Crystal, Symmetry, Case, Functional, Remark, W_sep(with Fe) − W_sep(pure) per Fe atom for rigid cleavage [eV], Maximum traction under rigid separation (estimated at the r2SCAN peak-traction opening) [GPa], "Relative shift of the maximum traction from the pure-crystal value, estimated at the opening of maximum traction in r2SCAN [%]"
Ru, P6₃/mmc, "cleavage through a sheet of Fe on Ru sites in the (0001) plane, iron sheet concentration 3.95/nm², equivalent to 1 in every 4 primitive planar cells, neutral supercell, split at an interlayer distance of 2.13 Å", PBEsol on rescaled r2SCAN geometries, not checked against measurements; may be of another magnetic state, -0.24, 40.9, -2.9
Si, Fd3̄m, "cleavage through a sheet of interstitial Fe in the (111) plane, iron sheet concentration 1.95/nm², equivalent to 1 in every 4 primitive planar cells, neutral supercell, split at an interlayer distance of 2.36 Å", PBEsol on rescaled r2SCAN geometries, not checked against measurements, -0.53, 19.8, -7.5